## hydroxylated α-cristobalite SiO₂(101) (single silanols, 4.9 OH/nm²), band of the O-H stretch of weakly hydrogen-bonded OH bonded to Si (mixed with the O-H stretch of OH bonded to Si; one mode per cell) at the reacting site after the step B-O-H* + HfCl4 → B-O-HfCl3* + HCl (earlier: BCl3 binds at O-H and loses Cl as HCl, then H2O replaces the grafted group's Cl with OH, releasing HCl (twice)), cell area 1.6 nm²
r2SCAN+rVV10 results
remark: such values missed their lab check in r2SCAN+rVV10; the product may have lower forms; rough for a hydrogen-bonded group
0→1 transition wavenumber (Morse oscillator estimate): 3580 cm-1